bare Mo(110), W atom (in C5O5W; bonded to 5 C, and to 2 Mo of the surface) of the adsorbed product of the step W(CO)6 → W(CO)5* + CO*, coverage 0.89 per nm²
functional: r²SCAN+rVV10
remark: the product may have lower forms
smallest bond length d(W–C): 2.03 Å
maximum bond distance r_max(W–C): 2.20 Å
shortest adsorbate–surface W–Mo distance: 2.63 Å
maximum W–Mo bond distance to the substrate: 2.74 Å
height above the topmost non-hydrogen atom of the adsorbate-free surface: 2.1 Å

wurtzite AlN, Au_Al defect, with the pure elements as reservoirs
functional: rev-vdW-DF2 with HSE06 band edges
remark: not checked against measurements
formation energy (EF = Eg/2): 7.73 eV
preferred defect charge q with the electron chemical potential at mid-gap: -1 e